First-principles data

We ran optB88-vdW//rev-vdW-DF2 on the reaction RhCp(CO)2* → Rh(cyclo[CCHCHCHCH])(CO)2* + H* on Rh(211) precovered with 7.9 NH per nm² (1.78 nm² cell) (remark: the same calculation in rev-vdW-DF2 missed its lab check on clean surfaces' barriers; the barrier may be too low, as DFT didn't follow the whole path; DFT didn't follow the whole path; the saddle is mainly another motion than the bond's breaking) and found that its ETS relative to the gas-phase reactant is -1.92 eV. When the reaction CH3CH(CH3)OH* → CH3C(CH3)OH* + H* on Ru(0001) precovered with 1.9 (Cp) per nm² (1.59 nm² cell) is calculated with RPBE//rev-vdW-DF2 (remark: any barrier to entering the layer is left out), the ETS relative to the gas-phase reactant is 1.61 eV. When the reaction HCOOH* → HCO* + OH* on Mo(110) precovered with 2.3 acac per nm² (1.75 nm² cell, acac: acetylacetonate) is calculated with rev-vdW-DF2 (remark: this method missed its lab check on clean surfaces' barriers; the layer has a lower arrangement that the search missed; any barrier to entering the layer is left out), the ETS relative to the gas-phase reactant is -0.57 eV. We ran rev-vdW-DF2 on *IrH(PF₃)₄ → *Ir(PF₃)₄ + *H on Ir(111) predosed with nitrogen to 3.7 atoms nm⁻² (1.61 nm² cell) (remark: this method missed its lab check on clean surfaces' barriers; the barrier may be too low, as DFT didn't follow the whole path; any barrier to entering the layer is left out) and found that its ETS relative to the gas-phase reactant is -0.15 eV. When the reaction Ti(N(CH3)2)2Cl2* → Ti(N(CH3)2)Cl2* + N(CH3)2* on Al-terminated γ-TiAl(110) precovered with 7.3 Cl per nm² (1.37 nm² cell) is calculated with optB88-vdW//rev-vdW-DF2 (remark: the same calculation in rev-vdW-DF2 missed its lab check on clean surfaces' barriers; the layer has a lower arrangement that the search missed; the surface itself rearranges; counts from the reactant's rearranged layer; the top may be too high, as its layer is in a higher form than the reactant's; the search may have missed a lower arrangement of the layer; may include a further rebuilding of the surface; the layer is metastable; any barrier to entering the layer is left out), the ETS relative to the gas-phase reactant is -0.13 eV. When the reaction Si2Cl6* → 2 SiCl3* on Si-terminated PtSi(011) (axes b < a < c) precovered with 3.8 CH3 per nm² (1.58 nm² cell) is calculated with RPBE//rev-vdW-DF2 (remark: the path may rise further; only an estimate, as no saddle converged; further bonds break past the saddle), the ETS relative to the gas-phase reactant is 1.62 eV. We ran optB88-vdW//rev-vdW-DF2 on SiH₂Cl₂(ads) → SiHCl₂(ads) + H(ads) on C54 TiSi₂(111) (Si termination, CH₃ precoverage 10.3 nm⁻²) (1.36 nm² cell) (remark: the same calculation in rev-vdW-DF2 missed its lab check on clean surfaces' barriers; the layer has a lower arrangement that the search missed; the surface itself rearranges; counts from the reactant's rearranged layer; may include a further rebuilding of the surface; the barrier may be too low, as DFT didn't follow the whole path) and found that its ETS relative to the gas-phase reactant is 1.40 eV. We ran rev-vdW-DF2 on the reaction Ru(Me-amd)2(CO)2* → Ru(Me-amd)2(CO)* + CO* on Al-terminated RuAl(100) precovered with 14.9 Al per nm² (1.61 nm² cell, Me-amd: N,N'-dimethylacetamidinate) (remark: this method missed its lab check on clean surfaces' barriers; the saddle has no imaginary mode on a rigid slab; the surface itself rearranges; the layer is metastable; an earlier saddle may be higher) and found that its ETS relative to the gas-phase reactant is -1.37 eV. When the reaction Si2Cl6* → 2 SiCl3* on Si-terminated tetragonal MoSi2(112) precovered with 19.4 Mo per nm² (1.24 nm² cell) is calculated with r2SCAN+rVV10//rev-vdW-DF2 (remark: the same calculation in rev-vdW-DF2 missed its lab check on clean surfaces' barriers; only an estimate, as no saddle converged; a reactant or product has no intact minimum), the ETS relative to the gas-phase reactant is -1.51 eV. We ran RPBE//rev-vdW-DF2 on the SiH₂I₂* → SiHI₂* + H* step on Si-terminated Mo₃Si(110) at a PF₃ precoverage of 3.7 nm⁻² (1.35 nm² cell) (remark: the layer rearranges into a higher form than its reference, and a lower one may exist; the saddle is mainly another motion than the bond's breaking; the top lies below the separated reactants or products) and found that its ETS relative to the gas-phase reactant is 1.04 eV and its coverage-induced shift of the transition-state energy from its clean-surface value, both relative to the gas phase is 1.85 eV. We ran RPBE//rev-vdW-DF2 on the splitting of surface-bound SiH₃CH₃ into adsorbed SiH₂CH₃ and one hydrogen adatom on the silicon-terminated (101̄2) face of TaSi₂ precovered with 9.2 chlorine atoms per square nanometer (1.53 nm² cell) (remark: the layer has a lower arrangement that the search missed; the surface itself rearranges; the layer rearranges into a higher form than its reference, and a lower one may exist; may include a further rebuilding of the surface; the layer is metastable) and found that its ETS relative to the gas-phase reactant is 1.98 eV and its coverage-induced shift of the transition-state energy from its clean-surface value, both relative to the gas phase is 1.97 eV. When the reaction AlH3(N(CH3)3)* → AlH3* + N(CH3)3* on Al/Ir-terminated IrAl(110) precovered with 2.9 CH2CHCH2 per nm² (1.02 nm² cell) is calculated with RPBE//rev-vdW-DF2 (remark: the barrier may be far too high, as the path may not begin at the reactant's lowest pose; only an estimate, as no saddle converged), the ETS relative to the gas-phase reactant is -1.41 eV and the coverage-induced shift of the transition-state energy from its clean-surface value, both relative to the gas phase is 0.63 eV. We ran optB88-vdW//rev-vdW-DF2 on the reaction Al(EtCp)* → Al* + (EtCp)* on Al-terminated NiAl(100) (remark: the same calculation in rev-vdW-DF2 missed its lab check; the barrier may be far too high, as the path may not begin at the reactant's lowest pose) and found that its ETS relative to the gas-phase reactant is -2.16 eV. When the elementary step SiH(CH₃)₃* + * → SiH(CH₃)₂* + CH₃* on Pt(111) is calculated with RPBE//rev-vdW-DF2 (remark: it probably has a faster way to split), the ETS relative to the gas-phase reactant is 1.61 eV. We ran rev-vdW-DF2 on CO decomposition (CO* → C* + O*) on Ni/Si-terminated NiSi(111) predosed with 8.6 CO per nm² (1.16 nm² cell) (remark: this method missed its lab check on clean surfaces' barriers; the barrier may be far too high, as the path may not begin at the reactant's lowest pose; the surface itself rearranges; the layer rearranges into a higher form than its reference, and a lower one may exist) and found that its ETS relative to the gas-phase reactant is 0.96 eV and its coverage-induced shift of the transition-state energy from its clean-surface value, both relative to the gas phase is 1.02 eV. When the reaction Co(CH2CHCH2)(CO)3* → Co(CH2CHCH2)(CO)2* + CO* on Co/Si-terminated CoSi2(110) is calculated with rev-vdW-DF2 (remark: this method missed its lab check; DFT didn't follow the whole path), the ETS relative to the gas-phase reactant is -0.39 eV.